{"compound": "grain-boundary Cu in bcc Mo, S3 (112)[1-10] symmetric tilt boundary", "system": "areal solute density 1/0.73 nm⁻²", "method": "r²SCAN", "remark": "only its sign was checked against measurements", "Rice-Wang change in work of separation per solute atom, solute at its most stable site on either fracture surface (negative if embrittling) [eV]": -0.82, "change in the Griffith work of interfacial separation due to the solute (most stable site on either fracture surface) [J m-2]": -0.18}
{"compound": "Ni at the (10-12)[1-210] symmetric tilt grain boundary in hcp Ru", "system": "one solute atom per 0.69 nm²", "method": "GGA-PBEsol", "remark": "only its sign in r2SCAN was checked against measurements", "Rice-Wang change in work of separation per solute atom, solute at its most stable site on either fracture surface (negative if embrittling) [eV]": -0.10}